Computed values

Within rev-vdW-DF2, orthorhombic Ru2Si3 is found to have a heat of formation at 298 K from harmonic phonons of -0.580 eV atom⁻¹.